Calculated properties

ZnCd5SSe5 (space group R3, rhombohedral), +0.5% biaxial strain in the (0001) plane by HSE12s -> atomic volume 27.5 Å³/atom